r2SCAN ΔSCF on r2SCAN+rVV10 geometries gives a surface In atom (bonded to 3 P, and to O of the adsorbate; 0.5 Å below the adsorbate-free surface's top heavy atom) beside intact adsorbed H2O on clean (110) surface of InP (coverage 0.68 per nm²) (remark: its lab check passed, but had no case like this) a ΔBE(In 3d5/2) vs. the substrate peak of 0.14 eV, an In 3d5/2 CLS in the initial-state approximation, relative to the substrate peak of -0.14 eV and an In 3d5/2 XPS shift due to final-state effects, measured from the substrate's own peak of 0.28 eV.